DFT results

r²SCAN gives Ni2 Pt3 [C2/m, #12] (at the lattice parameters of Rh3Ni2) a minimum optical phonon frequency ω_min at the Γ point (imaginary modes negative) of 129.0 cm⁻¹.

r²SCAN gives Ca3Al2As4 [C2/c] a minimum optical phonon frequency ω_min at the Γ point (imaginary modes negative) of 72.39 cm⁻¹.

r²SCAN gives Al3 In2 P4 Sb1 [R3m, #160] (-1% (11-20) biaxial strain) a minimum optical phonon frequency ω_min at the Γ point (imaginary modes negative) of 43.17 cm⁻¹.

PBEsol gives Al1 Cu1 Ru1 [P4/nmm, #129] a minimum optical phonon frequency ω_min at the Γ point (imaginary modes negative) of 126.1 cm⁻¹.